First-principles data

Task: estimate the PW6B95-D3(BJ)//ωB97X-D3(BJ) result for the reactant complex of the gas-phase addition Nb((CH3)3CN)(N(CH3)2)3 + N2H4 → Nb((CH3)3CNH)(N(CH3)2)3(NH2NH) (singlet state) (remark: not checked against measurements).
Answer: enthalpy relative to the separated reactants at 298 K -32.1 kJ mol⁻¹

Q: What does r2SCAN-D4//ωB97X-D3(BJ) give for the gas-phase adduct of InF3 with CH3CH2OH preceding protonolysis to In(CH3CH2O)F2 and HF (singlet state) (remark: not checked against measurements)?
A: The enthalpy relative to the separated reactants at 298 K is -116.8 kJ mol⁻¹.

Q: What does PBE0-D3(BJ)//ωB97X-D3(BJ) give for the reactant complex of the gas-phase protolysis WO(OH)Cl3 + H2O → WO(OH)2Cl2 + HCl (singlet) (remark: not checked against measurements)?
A: The enthalpy relative to the separated reactants at 298 K is -62.6 kJ mol⁻¹.

Task: estimate the ωB97M-V//ωB97X-D3(BJ) result for the entrance-channel complex of the gas-phase TiH3I + BH3 → TiH4 + BH2I exchange reaction (singlet state) (remark: not checked against measurements).
Answer: enthalpy relative to the separated reactants at 298 K -237.1 kJ mol⁻¹

Q: What does ωB97M-V//ωB97X-D3(BJ) give for the reactant complex of the gas-phase protolysis YCl3 + H2O2 → Y(OOH)Cl2 + HCl (singlet) (remark: not checked against measurements)?
A: The enthalpy relative to the separated reactants at 298 K is -111.5 kJ mol⁻¹.

Task: estimate the r2SCAN-D4//ωB97X-D3(BJ) result for an intermediate of the gas-phase addition MoO2(acac)2 + BH3 → MoH(O)(BH2O)(acac)2 (singlet, with both the old and the new bonds; acac: acetylacetonate) (remark: not checked against measurements).
Answer: enthalpy relative to the separated reactants at 298 K -101.8 kJ mol⁻¹

Q: What does r2SCAN-D4//ωB97X-D3(BJ) give for the product complex of the gas-phase protolysis TaCp(CO)4 + HBr → TaBr(CO)4 + CpH (singlet state) (remark: not checked against measurements)?
A: The enthalpy relative to the separated reactants at 298 K is 61.4 kJ mol⁻¹.

Q: What does PW6B95-D3(BJ)//ωB97X-D3(BJ) give for the gas-phase adduct of Al(NH2)F2 with NH3 preceding protonolysis to Al(NH2)2F and HF (singlet state) (remark: not checked against measurements)?
A: The enthalpy relative to the separated reactants at 298 K is -129.7 kJ mol⁻¹.

Task: estimate the ωB97M-V//ωB97X-D3(BJ) result for the entrance-channel complex of the gas-phase SnCl2 + AlH(CH3)2 → SnHCl + Al(CH3)2Cl exchange reaction (singlet state) (remark: not checked against measurements).
Answer: enthalpy relative to the separated reactants at 298 K -80.7 kJ mol⁻¹

Q: What does r2SCAN-D4//ωB97X-D3(BJ) give for the exit-channel complex of the gas-phase WO2Cl2 + AlH(CH3)2 → WH(O)2Cl + Al(CH3)2Cl ligand exchange (singlet state) (remark: not checked against measurements)?
A: The enthalpy relative to the separated reactants at 298 K is -158.5 kJ mol⁻¹.

Q: What does PBE0-D3(BJ)//ωB97X-D3(BJ) give for the reactant complex of the gas-phase protolysis WH2Cp2 + HBr → WH2CpBr + CpH (singlet) (remark: not checked against measurements)?
A: The enthalpy relative to the separated reactants at 298 K is -41.2 kJ mol⁻¹.

Q: What does ωB97M-V//ωB97X-D3(BJ) give for the reactant complex of the gas-phase ligand exchange Ni(acac)2 + Al(CH3)2Cl → Ni(acac)Cl + Al(acac)(CH3)2 (triplet; acac: acetylacetonate) (remark: not checked against measurements; a ground state's spin is unsure)?
A: The enthalpy relative to the separated reactants at 298 K is -131.1 kJ mol⁻¹.